Computed values

formula  symmetry  method  result
CrP$_5$O$_{15}$  P2$_1$/m  r2SCAN+U+rVV10  electron effective mass at 2° from [10$\bar{1}$] 3.1 m₀; electron effective mass at 28° from [101] 22 m₀
CoPt$_3$O$_8$  R$\bar{3}$m  r2SCAN+rVV10  electron effective mass in the ab plane 3.8 m₀
Ca$_4$HgCl$_8$  C2/m  r2SCAN+rVV10  electron effective mass m$_e$* along the b direction 0.61 m₀; electron effective mass at 3° from [10$\bar{1}$] 3.1 m₀; effective electron mass at 23° to the ab-plane normal 5.4 m₀
Ca$_3$Ce$_2$PuP$_6$  C2/m  r²SCAN  electron effective mass m$_e$* along the b direction 33 m₀
MgH2P2O6·4H2O  P-1  r2SCAN+rVV10  effective electron mass at 12° to the ab-plane normal 0.70 m₀; electron effective mass at 24° from the a axis 0.91 m₀; electron effective mass at 13° from [110] 1.7 m₀
Mg$_2$ZnSnF$_8$  Cmmm  r²SCAN  electron effective mass along c 0.57 m₀; electron effective mass m$_e$* along the b direction 0.89 m₀; m$_e$* along a 0.91 m₀
C$_{12}$H$_{13}$B$_2$N  P$\bar{1}$  r2SCAN+rVV10  effective electron mass at 15° to the ab-plane normal 5.9 m₀; electron effective mass at 15° from the a axis 9.7 m₀; effective electron mass along a direction 15° from [010] 19 m₀
Na$_2$P$_2$S$_6$  P2$_1$/m  r²SCAN  electron effective mass m$_e$* along the b direction 1.7 m₀; electron effective mass at 5° from [10$\bar{1}$] 1.9 m₀; electron effective mass at 22° from [101] 23 m₀